Calculated properties

compound & system & functional & remark & result \\
\hline
pristine (100) surface of TiN & tricarbonyl(trimethylenemethane)ruthenium adsorbed on a full inhibitor layer of pentanenitrile (bound by BuCN → C5H8N* + ½ H2; 2.8 per nm²), 1.78 nm² cell & rev-vdW-DF2//r²SCAN+rVV10 & not checked against measurements; its electronic state is in doubt & molecular adsorption energy (negative if bound) -0.68 eV \\
amorphous SiO2 carrying chemisorbed O-Co(CO)2* (from CoCp(CO)2 + O-H*, CpH eliminated), 4.1 OH per nm² & reaction Co(CO)2* + H2 → Co(CO)(H2)* + CO, 1.45 nm² cell, gas at 10 Pa & transition-state theory on ωB97M-V//r²SCAN+rVV10 & not checked against measurements; a lower path may exist; no saddle was found; one patch of a glass that a learned potential made; the precursor's own reaction is doubtful; the slab has a lower form & log10 of the reaction probability per impingement at T = 250 °C -8.3 \\